BaSr2Tl3S3Cl3 in No. 8, -1% equibiaxial strain in (001)
functional: DFT-PBEsol
static dielectric constant: 10.3

CsNbBr6 in No. 166, cell parameters taken from CsNbCl6
functional: DFT-r2SCAN
mean distance to the nearest neighbour: 2.670 Å
mean distance from the Br site to its first shell of neighbours: 2.500 Å

NaAg2InCl6 in No. 146
functional: DFT (LDA)
formation energy: -1.12 eV per atom

SrPtZn2Ga in No. 44
functional: r²SCAN+SOC
volume: 20.1 Å³ per atom

CuNbGe in No. 139
functional: DFT-PBEsol
bulk modulus: 182 GPa

Ru2NiAl3 in P-3m1, +4.5% biaxial strain in the (0001) plane, other dimensions held
functional: SevenNet-0 (machine-learned potential)
energy relative to the unstrained cell: 63.25 meV/atom
mean in-plane stress, positive in tension: 15.48 GPa

AgIn3As2Te2 in P-4m2
functional: DFT-r2SCAN
formation energy: -0.37 eV per atom

ordered Nb2CSe0.5S0.5Te in No. 8
functional: r²SCAN+D3(BJ)
mean distance from S to its 3 nearest neighbours: 2.494 Å
mean distance from Se to its 3 nearest neighbours: 2.612 Å

CrSnO2 in No. 194, -0.75% equibiaxial strain in (11-20)
functional: r²SCAN+rVV10
volume: 13.0 Å³ per atom

CdY3C in Pm-3m, on the lattice of MgY3C
functional: AM05
remark: doubtful: the average over energy may be far from the value at the Fermi level itself, and can even change the other way
density of states within about 0.2 eV of the Fermi level: 1.421 states/eV per atom

PbPtWO6 in P312
functional: DFT (LDA)
volume: 13.6 Å³ per atom

KLi2PO3S in No. 8
functional: DFT-HSE06
theoretical smallest direct gap: 6.549 eV